Simulation summary

Co2Al13Zn (Amm2) | DFT (PBE) | DOS within ~0.4 eV of E_F 0.508 states/eV per atom
Pb2HfTiO6 (P4mm), +2% biaxial strain in the (001) plane, other dimensions held | SCAN (remark: doubtful) | electron effective mass 1.12 m0
TaAs (P-6m2), +3% biaxial strain in the (0001) plane, other dimensions held | PET-MAD-S 1.6 (machine-learned potential) | ΔE vs. the undeformed cell 29.82 meV atom⁻¹ | average in-plane normal stress (+ tensile, − compressive) 9.091 GPa
In3Sn (C2/m) | DFT (PBE) (remark: doubtful) | D(E_F) 0.434 states/eV per atom